DFT results

At the PBE+D4 level, rhombohedral GaBP2 [R3m] ((0001)-plane biaxial strain: +1%) shows an energy relative to the unstrained cell of 2.333 meV/atom and a mean in-plane stress, positive in tension of 2.320 GPa.